Computed values

## TlTaS3 [No. 62]
r2SCAN+rVV10 results
energy of formation: -0.96 eV per atom

## Tl2SnO3 [No. 62]
DFT-r2SCAN results
energy of formation: -1.22 eV per atom